Within PBEsol, Sn2Sb12P7 (P-3, No. 147) (wavelength: 633, thickness: 10) is found to have a colour coordinate b* of 2, a CIELAB chroma C*_ab of 2, a solar-weighted absorptance of a planar surface of 21 %, a daylight transmittance at a film thickness of 10 nm of 14 %, a photon-energy span of the hyperbolic band of 0.00 eV and a reflectance contrast between polarisations at 633 nm of 1 points.
Within r²SCAN+rVV10, LiInI (Cmcm, No. 63) (wavelength: 610, thickness: 10) is found to have a colour coordinate b* of 1, a CIELAB chroma C*_ab of 7, a solar-weighted absorptance of a planar surface of 40 %, a daylight transmittance at a film thickness of 10 nm of 65 %, a photon-energy span of the hyperbolic band of 1.64 eV and a reflectance contrast between polarisations at 610 nm of 32 points.
Within PBEsol, BaIn3Sn (I4mm, No. 107) (wavelength: 250, thickness: 10) is found to have a colour coordinate b* of -1, a CIELAB chroma C*_ab of 2, a solar-weighted absorptance of a planar surface of 34 %, a daylight transmittance at a film thickness of 10 nm of 16 %, a photon-energy span of the hyperbolic band of 0.00 eV and a reflectance contrast between polarisations at 250 nm of 2 points.
ScBr2 (P-3m1, No. 164) (wavelength: 633, thickness: 10) was studied in r²SCAN+rVV10, where its colour coordinate b* equals 5, its CIELAB chroma C*_ab equals 29, its solar-weighted absorptance of a planar surface equals 61 %, its T_vis (10 nm film) equals 96 % and its photon-energy span of the hyperbolic band equals 1.57 eV.
Ba2BiSb2 (Immm) (wavelength: 1550, thickness: 10) was studied in PBEsol, where its colour coordinate b* equals -2, its CIELAB chroma C*_ab equals 2, its solar-weighted absorptance of a planar surface equals 50 %, its daylight transmittance at a film thickness of 10 nm equals 29 %, its photon-energy span of the hyperbolic band equals 0.13 eV and its reflectance contrast between polarisations at 1550 nm equals 57 points.
Within PBEsol, Sc2Cd6SnC (R-3m, No. 166) (wavelength: 600, thickness: 10) is found to have a colour coordinate b* of 2, a CIELAB chroma C*_ab of 2, a solar-weighted absorptance of a planar surface of 17 %, a daylight transmittance at a film thickness of 10 nm of 19 %, a photon-energy span of the hyperbolic band of 0.00 eV and a reflectance contrast between polarisations at 600 nm of 3 points.
Within PBEsol, LiGe (P4/mmm, No. 123) (wavelength: 633, thickness: 10) is found to have a colour coordinate b* of 13, a CIELAB chroma C*_ab of 14, a solar-weighted absorptance of a planar surface of 16 %, a daylight transmittance at a film thickness of 10 nm of 31 %, a photon-energy span of the hyperbolic band of 1.02 eV and a reflectance contrast between polarisations at 633 nm of 7 points.
AuSb8 (P-1, No. 2) (wavelength: 633, thickness: 10) was studied in r²SCAN, where its colour coordinate b* equals -2, its CIELAB chroma C*_ab equals 2, its solar-weighted absorptance of a planar surface equals 30 %, its daylight transmittance at a film thickness of 10 nm equals 12 %, its photon-energy span of the hyperbolic band equals 0.18 eV and its reflectance contrast between polarisations at 633 nm equals 22 points.
Within PBEsol, As3P (R3m) (wavelength: 633, thickness: 10) is found to have a colour coordinate b* of -5, a CIELAB chroma C*_ab of 6, a solar-weighted absorptance of a planar surface of 33 %, a daylight transmittance at a film thickness of 10 nm of 10 %, a photon-energy span of the hyperbolic band of 0.00 eV and a reflectance contrast between polarisations at 633 nm of 11 points.
Within PBEsol, Li3MgPd2Si2 (R3m, No. 160) (wavelength: 633, thickness: 10) is found to have a colour coordinate b* of 63, a CIELAB chroma C*_ab of 65, a solar-weighted absorptance of a planar surface of 27 %, a T_vis (10 nm film) of 80 % and a photon-energy span of the hyperbolic band of 0.00 eV.
CaMgCd (P4/nmm, No. 129) (wavelength: 1000, thickness: 10) was studied in PBEsol, where its colour coordinate b* equals 12, its CIELAB chroma C*_ab equals 12, its solar-weighted absorptance of a planar surface equals 25 %, its daylight transmittance at a film thickness of 10 nm equals 45 %, its photon-energy span of the hyperbolic band equals 0.00 eV and its reflectance contrast between polarisations at 1000 nm equals 5 points.
BaMo3Te3 (P63/m, No. 176) (wavelength: 633, thickness: 10) was studied in r²SCAN+rVV10, where its colour coordinate b* equals -2, its CIELAB chroma C*_ab equals 3, its solar-weighted absorptance of a planar surface equals 61 %, its daylight transmittance at a film thickness of 10 nm equals 32 %, its photon-energy span of the hyperbolic band equals 0.21 eV and its reflectance contrast between polarisations at 633 nm equals 3 points.